Calculated properties

Formula; Symmetry; System; Theory; Remark; Result
HfTaAl₃C₄; P-6m2; -; PBEsol; -; enthalpy of formation -0.4 eV per atom
Pb5Si3C2; Cm; -; LDA; -; density of states within about 0.2 eV of the Fermi energy 0.380 states/eV per atom
Nb2TeC; Imm2; -; SevenNet-0 (machine-learned potential); doubtful: it relaxed to a cell whose proportions differ from the given one's by over 8%; enthalpy of formation -0.2 eV per atom
WHfO₄; Cmmm; ε_biax = +2.4% in the (001) plane; MACE-MPA-0 (machine-learned potential); doubtful: it relaxed to a cell whose proportions differ from the given one's by over 8%; "ΔE vs. the undeformed cell 10.59 meV atom⁻¹; mean in-plane stress σ∥ (positive = tensile) 5.582 GPa"
PtCoAl₄; I422; -; RPBE; -; "c33 197.5 GPa; c44 44.22 GPa; Poisson's ratio (Voigt–Reuss–Hill average) 0.359"
ordered Ta₀.₅Nb₀.₅Ru₃; P4/mmm; under uniaxial strain of -0.75% in the [100] direction; r2SCAN; doubtful; ΔE vs. the undeformed cell 0.731 meV atom⁻¹
AgCuAl2; Fm-3m; -; PBE; -; cell volume per atom 15 A^3/atom
CuNiSi2O6; C2/c; -; PBE+U; -; "lattice parameter a 9.923 Å; b 8.968 Å; lattice parameter c 5.353 Å; interaxial angle β in the conventional cell 111.5 deg"
Ta₄VC₅; C2/m; -; SCAN; doubtful: it includes the strain energy of another functional's geometry; enthalpy of formation -0.6 eV per atom
wurtzite aluminium antimonide; P6₃mc; ε_biax = +0.75% in the (0001) plane; LDA; -; εzz (z normal to the (0001) plane) -0.366 %
TiReS₄; P-6m2; -; LDA; -; cell volume per atom 17 A^3/atom
FeGeO3; C2/c; +1.5% biaxial strain in the (001) plane; PBE; -; calculated band gap Eg 0.0 eV
K₃NiV₂O₈; P-3m1; -; PBE+U; -; "lattice parameter a 5.773 Å; lattice parameter c 7.556 Å"
AgCrSe2; R3m; +1.5% biaxial strain in the (11-20) plane; PET-OMat-S (machine-learned potential); -; "ΔE vs. the undeformed cell 3.264 meV atom⁻¹; mean in-plane stress σ∥ (positive = tensile) 1.612 GPa"
K₃Ta₂NbO₉; P4/mmm; +4.5% shear, axes [100] and [001]; r2SCAN; doubtful; hole effective mass (harmonic mean over directions) 1.524 m0
α-zirconium; -; -; LDA; -; density of states within about 0.2 eV of the Fermi energy 1.030 states/eV per atom